First-principles data

CoAg(11-20) (space group R-3m), 9.5 Å thick / PBE / density of states within about 0.2 eV of the Fermi level 1.075 states/eV per atom / spin polarisation near the Fermi level -69.30 % / largest spin moment on one atom 1.889 μB
CoPtNi2Si4(001) (space group P21/m), 7.7 Å thick / optB86b-vdW / density of states within about 0.2 eV of the Fermi level 0.467 states/eV per atom
antifluorite Rh2P(111), 15.8 Å thick / PBEsol / density of states within about 0.2 eV of the Fermi level 0.377 states/eV per atom
Li2AuNiO4 (space group I-4m2), (100) surface, 8.6 Å film / r2SCAN (remark: doubtful) / density of states within about 0.2 eV of the Fermi level 0.269 states/eV per atom
Nb2S3Te (space group Pmn21), freestanding sheet, 2 monolayers / PBE+D3(BJ) / density of states within about 0.2 eV of the Fermi level 0.763 states/eV per atom
NbSn2S4Se2 (space group Cm) / LDA / density of states within about 0.2 eV of the Fermi level 0.230 states/eV per atom
Ba4Sr, (100)-oriented film, ~11 Å thick ({210} of the parent cubic lattice), outermost Ba replaced by Cs / revPBE / density of states within about 0.2 eV of the Fermi level 1.097 states/eV per atom
fluorite-type CoSi2(111) (space group Fm-3m), 18.4 Å thick / PBE / density of states within about 0.2 eV of the Fermi level 0.475 states/eV per atom
3R-TaS2 (space group R3m) / LDA / density of states within about 0.2 eV of the Fermi level 0.760 states/eV per atom / mean Fermi velocity 2.799 10⁵ m/s
TiW2 (space group P-3m1) / PW91 / density of states within about 0.2 eV of the Fermi level 1.062 states/eV per atom / mean Fermi velocity 3.848 10⁵ m/s
rutile-type CrO2(100), 4.4 Å thick / PBEsol / density of states within about 0.2 eV of the Fermi level 0.347 states/eV per atom / spin polarisation near the Fermi level 100 % / largest spin moment on one atom 2.032 μB
La3Sc(100) (space group Imm2), 7.2 Å thick / PBEsol / density of states within about 0.2 eV of the Fermi level 1.718 states/eV per atom
LiZn3(0001) (space group P63/mmc), 6.6 Å thick / PBEsol / density of states within about 0.2 eV of the Fermi level 0.378 states/eV per atom
orthorhombic PtSi(001), 6.0 Å thick / PBEsol / density of states within about 0.2 eV of the Fermi level 0.534 states/eV per atom
Hf3SnSe8 (space group P-3m1), sheet, 2 layers / r2SCAN+rVV10 / density of states within about 0.2 eV of the Fermi level 0.077 states/eV per atom
NbW4(0001) (space group R-3m), 13.9 Å thick / PBE / density of states within about 0.2 eV of the Fermi level 0.745 states/eV per atom
NbW2Mo (space group Imm2) / rev-vdW-DF2 / density of states within about 0.2 eV of the Fermi level 0.432 states/eV per atom / mean Fermi velocity 7.562 10⁵ m/s
MnFeNi(110) (space group Pmmm), 8.0 Å thick / PBEsol (remark: doubtful) / density of states within about 0.2 eV of the Fermi level 1.203 states/eV per atom / spin polarisation near the Fermi level -7.27 % / largest spin moment on one atom 2.425 μB
rock-salt TiN (space group Fm-3m), (110) surface, 6.0 Å film / PBE / density of states within about 0.2 eV of the Fermi level 0.552 states/eV per atom
HfZr5N6(010) (space group C2/m), 9.6 Å thick / PBEsol / density of states within about 0.2 eV of the Fermi level 0.325 states/eV per atom
Ni2TlS2, (101)-oriented film, ca. 7 Å thick / r2SCAN / density of states within about 0.2 eV of the Fermi level 0.893 states/eV per atom
CoCuAl2(110) (space group Cmme), 8.5 Å thick / PBE / density of states within about 0.2 eV of the Fermi level 0.517 states/eV per atom
FeCoNi (space group I4mm) / PBE / density of states within about 0.2 eV of the Fermi level 1.133 states/eV per atom / mean Fermi velocity 2.563 10⁵ m/s / spin polarisation near the Fermi level -70.48 % / largest spin moment on one atom 2.614 μB
LaNiC2(010) (space group Amm2), 6.9 Å thick / vdW-DF-cx / density of states within about 0.2 eV of the Fermi level 0.558 states/eV per atom